rhombohedral GeSi₆C (R3m) by optPBE-vdW -> density of states within about 0.4 eV of the Fermi level 0.052 states/eV per atom
cubic NiAuSb (F4̄3m) by r2SCAN+rVV10 -> calculated band gap 0.00 eV
orthorhombic MoTa₂Zr₂C₅(010) surface (Imm2), 4.5 Å film by HISS (remark: doubtful) -> density of states within about 0.2 eV of the Fermi level 0.200 states/eV per atom
monoclinic Mo₄Hf₂CN₅ (C2), neutral hafnium-site vacancy, 36-atom cell by DFT-r2SCAN -> density of states within about 0.4 eV of the Fermi level 0.326 states/eV per atom
tetragonal NiSrGeN(100) surface (P4/nmm), 3.8 Å film by DFT-HSE06 (remark: doubtful) -> density of states within about 0.2 eV of the Fermi level 0.157 states/eV per atom
tetragonal Ag₄Ca₂Ba₂Te₃SF₄ (I4mm) by DFT-r2SCAN -> calculated band gap 1.57 eV
tetragonal PdRh₄Ta₅ (P4/mmm) by vdW-DF3-opt2 -> density of states within about 0.2 eV of the Fermi level 0.754 states/eV per atom
monoclinic BiSc₂SbSe₆ (Cm) by SevenNet-0+D3(BJ) (machine-learned potential) -> volume 25.3 Å³ per atom